Formula; Symmetry; Case; Theory; Calculated E_gap [eV]
HfTa2CN2; #164; -; DFT-PBE; 0.00
ordered W0.375Mo0.625N; #8; biaxially strained by +1% in the (001) plane; DFT-PBE; 0.00